rev-vdW-DF2 run on pristine (100) facet of Cu, ordered monolayer of the phosphonic acid C6H7O3P (R-PO(OH)2 → RPO3H* + ½ H2, R = phenyl), molecular coverage 4.51 nm⁻², 2 per periodic cell (remark: this kind of calculation missed its lab check) finished: SAM thickness (uncoated surface's top atom to molecules' top atom, H atoms excluded) = 7.2 Å
r2SCAN run on C15 YIr2 [Fd-3m], r2SCAN structure finished: ⟨vF⟩ = 3.32 ×10⁵ m/s